Simulation summary

Task: estimate the DFT (r2SCAN) result for cobalt substituting for silicon at the Σ5 (310)[001] symmetric tilt grain boundary in fluorite NiSi2 (one impurity atom per 0.92 nm²) (remark: not checked against measurements).
Answer: lowest segregation energy, referenced to a substitutional site in bulk NiSi2 (negative values favour segregation) -0.03 eV

Task: estimate the DFT (r2SCAN) result for P substituting for Ni at the coincidence interface of Si-terminated NiSi2(111) with N-terminated TiN(111) (Ni replaced by a solute atom 2.3 Å from the interface, coverage one solute per 0.88 nm², 7 and 12 surface cells matched, relative rotation 10.9°, TiN strained -2.8% and -2.8%) (remark: not checked against measurements; an idealized interface, with no sites tried inside the TiN).
Answer: ΔE_seg from a substitutional site in bulk NiSi2 (negative = attractive) -1.80 eV

Task: estimate the DFT (PBEsol) result for As substituting for Si at the metastable form of the coincidence interface of Si-terminated NiSi2(111) with O-terminated α-quartz SiO2(0001) (areal solute density 1/0.88 nm⁻², commensurate 7:4 surface cells, θ = 19.1°, ε(SiO2) = 2.4%, 2.4%) (remark: not checked against measurements; an idealized interface, with no sites tried inside the SiO2; the partner has distorted; the clean interface may be only metastable).
Answer: lowest segregation energy, referenced to a substitutional site in bulk NiSi2 (negative values favour segregation) -1.10 eV